Simulation summary

At the DFT (PBEsol) level, tetragonal GaPd₂CaGe (P4/nmm) shows an electronic DOS in a window of about ±0.2 eV centered on the Fermi energy of 0.543 states/eV per atom. At the optB88-vdW level, the (101) facet of tetragonal RhIr₄Nb₅ (P4/mmm) (8.4-Å-thick slab) shows an electronic DOS in a window of about ±0.2 eV centered on the Fermi energy of 0.873 states/eV per atom. According to DFT (LDA), a (110) film of TiAu2Al (about 9 Å thick) has an electronic DOS in a window of about ±0.2 eV centered on the Fermi energy of 0.824 states/eV per atom, a spin polarization near the Fermi level of 7.27 % and a largest atomic spin magnetic moment of 0.717 μB. At the hybrid DFT (HSE06) level, the (100) facet of orthorhombic PdIrGe₂ (Pmn2₁) (5.4-Å-thick slab) shows an electronic DOS in a window of about ±0.2 eV centered on the Fermi energy of 0.290 states/eV per atom. At the r²SCAN+SOC level, the (001) facet of monoclinic In₃AgAu₆ (P2₁/m) (10.1-Å-thick slab) shows an electronic DOS in a window of about ±0.2 eV centered on the Fermi energy of 0.309 states/eV per atom. According to TM, the (001) surface of AgAl (Pmmn) (9.4 Å film) (remark: doubtful) has an electronic DOS in a window of about ±0.2 eV centered on the Fermi energy of 0.442 states/eV per atom. According to hybrid DFT (HSE06), tetragonal InPd₂BaGe (P4/nmm) has an electronic DOS in a window of about ±0.2 eV centered on the Fermi energy of 0.520 states/eV per atom. At the r²SCAN+D3(BJ)-ATM level, the (100) facet of orthorhombic GaZn₃Cu (Cmcm) (4.3-Å-thick slab) shows an electronic DOS in a window of about ±0.2 eV centered on the Fermi energy of 0.376 states/eV per atom. At the DFT (r2SCAN) level, a thin film exposing the (100) face of Zn₂Ag₂La (film thickness ~8 Å, plane indexed on the ordered lattice, Au replacing the outermost Ag atoms) shows an electronic DOS in a window of about ±0.2 eV centered on the Fermi energy of 0.572 states/eV per atom. According to DFT (PBEsol), the (110) facet of cubic ZnAuGe (F4̄3m) (6.4-Å-thick slab) has an electronic DOS in a window of about ±0.2 eV centered on the Fermi energy of 0.325 states/eV per atom. At the DFT (PBEsol) level, the (010) surface of Ni3Cu7 (C2/m) (7.1 Å film) shows an electronic DOS in a window of about ±0.2 eV centered on the Fermi energy of 0.795 states/eV per atom. At the hybrid DFT (HSE06) level, the (100) facet of tetragonal AgMgSr₆ (I4/mmm) (5.7-Å-thick slab) (remark: doubtful) shows an electronic DOS in a window of about ±0.2 eV centered on the Fermi energy of 0.999 states/eV per atom.